4H-SiC, Zn_{Si} defect, 4H polytype, hexagonal (h) Si site, charge -2, no free-carrier scattering, 1e20 defects/cm³ | r²SCAN + T-matrix and Boltzmann transport (remark: this method missed its lab check on dopants that give free carriers) | average defect scattering rate of 2 THz phonons from mass contrast alone 0.14 ns⁻¹ | average defect scattering rate of 3 THz phonons from mass contrast alone 0.85 ns⁻¹ | average defect scattering rate of 4 THz phonons from mass contrast alone 3.6 ns⁻¹ | average defect scattering rate of 6 THz phonons from mass contrast alone 56 ns⁻¹ | average defect scattering rate of 8 THz phonons from mass contrast alone 130 ns⁻¹ | average defect scattering rate of 12 THz phonons from mass contrast alone 53 ns⁻¹